Calculated properties

DFT-r2SCAN run on TiWFe3Be in P63mc finished: largest local moment = 2.07 Bohr magnetons, net magnetization = 0.00 T, Fermi-level spin polarization magnitude = 0.00 %, FM stabilisation energy against the most favourable competing order = -23 meV per magnetic atom
DFT-r2SCAN run on U2IrZn3 in P63/mmc finished: largest local moment = 2.32 Bohr magnetons, net magnetization = 0.00 T, Fermi-level spin polarization magnitude = 0.00 %, FM stabilisation energy against the most favourable competing order = -25 meV per magnetic atom
r²SCAN+U run on In2CrO3 in P63/mcm finished: largest local moment = 2.49 Bohr magnetons, net magnetization = 0.28 T, Fermi-level spin polarization magnitude = 59 %, FM stabilisation energy against the most favourable competing order = 31 meV per magnetic atom
DFT-PBEsol run on FeRhAl2 in P4/mmm finished: largest local moment = 0.41 Bohr magnetons, net magnetization = 0.09 T, Fermi-level spin polarization magnitude = 62 %, FM stabilisation energy against the most favourable competing order = 5 meV per magnetic atom